compound; symmetry; system; theory; remark; result
PdSe2; Pa-3; Hf substituting for Pd, 1 in 8; TM; -; N(E) within ~0.4 eV of EF 0.630 states/eV per atom
Ta2W2C3Si; C2/m; (010) surface, 4.6 Å film; DFT-HSE06; -; theoretical energy gap 0.0 eV
CrTiTaC3; Cm; -; DFT-PBEsol; -; "cell parameter a 15.36 Å; length of lattice vector b 3.070 Å; unit-cell parameter c 5.268 Å"
SrLa4Se5; I4/mmm; (110) surface, 12.1 Å film; DFT-PBEsol; -; vacuum work function 2.4 eV
Fr4IrO4; C2/m, monoclinic; V_Fr^{0} center (6-fold site), supercell of 36 atoms; DFT-HSE06; not the ground state; "theoretical E_gap (HOMO-LUMO) 0.000 eV; largest atomic spin magnetic moment 1.378 μ_B"
TaMoSe3Te; Pmm2, orthorhombic; Mo_Ta^{0} center (next to 6 Se), supercell of 24 atoms; DFT-HSE06; doubtful: the cell's symmetry or starting geometry may have kept it from a lower structure; N(E) within ~0.4 eV of EF 0.399 states/eV per atom
FeRhNi2; I4/mmm, tetragonal; Ni_Fe^{0} center, 36-atom supercell, referenced to the pure elements; DFT-PBEsol; -; energy of formation 0.3 eV
Pb3S2Br2; C2/m; (001) surface, 7.6 Å film; DFT-HSE06; -; "average nearest-neighbor distance 2.823 Å; slab thickness between the outermost nuclei 5.507 Å; shortest interatomic distance d_min 2.679 Å"
Ti2ZrCoRh2; I4mm; -; optB86b-vdW; -; N(E) within ~0.4 eV of EF 0.923 states/eV per atom
Sc4Ir2Pt; R-3m; -; DFT-r2SCAN; -; "cell parameter a 4.544 Å; unit-cell parameter c 22.19 Å"
Nb2CSe2; -; N_C center in a sheet, 1 out of 9; SG4; doubtful: it includes the strain energy of another functional's geometry; energy of substitution -0.9 eV
ScPtNiSn; F-43m; -; r2SCAN+rVV10; -; E_form -0.8 eV per atom
La2Au3Ga5; P-4m2, tetragonal; La_Ga^{0} center (site 1 of 4), supercell of 30 atoms; DFT-PBEsol; -; N(E) within ~0.4 eV of EF 0.444 states/eV per atom
SnGe3Si2N8; C2/m, monoclinic; -; HISS; -; "theoretical maximum gap around the Fermi energy 3.818 eV; theoretical E_gap (HOMO-LUMO) 3.818 eV"
(110)-oriented ThIrBi surface; F-43m, cubic; 12.0 Å thick layer; DFT-r2SCAN; -; E_surf 1.1 J/m²
ZrAu; P4/nmm, tetragonal; -; DFT-r2SCAN; -; "N(E) within ~0.2 eV of EF 0.509 states/eV per atom; Fermi-surface average of vF 5.158 10⁵ m/s"
(100)-oriented Sr2HgAsSb surface; Cmc21, orthorhombic; 6.9 Å thick layer; DFT-PBEsol; -; electron affinity 3.1 eV
Ca3Mg3In2; P-62m, hexagonal; -; DFT-r2SCAN; -; E_form -0.3 eV per atom
CdAl4Sb4S; R3m; (11-20) surface, 8.7 Å film; SevenNet-0 (machine-learned potential); -; E_surf 0.4 J/m²
ScTiAs2; C2/m, monoclinic; -; DFT-r2SCAN; -; "density 5.306 g/cm³; average nearest-neighbor distance 2.634 Å; cell parameter a 25.82 Å; length of lattice vector b 3.742 Å; unit-cell parameter c 6.497 Å; β angle of the conventional unit cell 104.6 °"
TiCr2; Fd-3m, cubic; Co_Cr center, 6.25% Co substitution; DFT (LDA); -; N(E) within ~0.4 eV of EF 0.806 states/eV per atom
(010)-oriented SnSi6C surface; Cm, monoclinic; 7.3 Å thick layer; rev-vdW-DF2; doubtful: it includes the strain energy of another functional's geometry; E_surf 1.1 J/m²
NiAs-type SnCu; -; -; DFT-HSE06; -; N(E) within ~0.4 eV of EF 0.299 states/eV per atom
Mn2Fe2Co3Ni9; Pmm2; -; DFT-r2SCAN; -; E_form -0.1 eV per atom